the gas-phase reaction MgCl(OSiMe3) → MgCl + OSiMe3
functional: a collision-limit estimate on CCSD(T)//PBE0-D3(BJ)
remark: not checked against measurements
upper limit of log10 k∞ (k∞ in s⁻¹) at 200 °C: -35.5
upper limit of log10 k∞ (k∞ in s⁻¹) at 300 °C: -26.1
upper limit of log10 k∞ (k∞ in s⁻¹) at 400 °C: -19.4

the reaction CH3NH2* → CH3* + NH2* on Hf/N-terminated HfN(100)
functional: RPBE//rev-vdW-DF2
remark: not checked against measurements; the program warned about an electronic state
ΔE_rxn (species adsorbed separately): -1.10 eV

TaN [No. 187], (10-10) cleavage, WC-type structure, cut between atomic planes 1.70 Å apart, with N outermost on one side and Ta on the other
functional: r2SCAN
tensile stress across the cleavage plane when rigidly opened by 1.05 Å: 40.5 GPa
tensile stress across the cleavage plane when rigidly opened by 1.4 Å: 17.9 GPa
tensile stress across the cleavage plane when rigidly opened by 1.9 Å: 3.96 GPa
tensile stress across the cleavage plane when rigidly opened by 2.6 Å: 1.36 GPa
tensile stress across the cleavage plane when rigidly opened by 3.6 Å: 0.48 GPa

4H polytype of SiC (P6₃mc) with boron substituted for 6.25% of its silicon atoms (3.0×10²¹ dopants per cm³), periodic array of neutral dopants, site beside 4 C (hexagonal), at the undoped r2SCAN lattice, site symmetry 3m, no spin-orbit coupling
functional: r2SCAN
remark: not checked against measurements; another form is close in energy, and other methods may prefer it
valence band edge shift due to doping (lowest split component): -0.387 eV
spectral weight of the lowest sublevel of the split valence band edge: 11 %
shift caused by doping in the second lowest of the levels split from the top of the valence band: 0.316 eV
spectral weight (SW) of the second lowest of the levels split from the top of the valence band: 86 %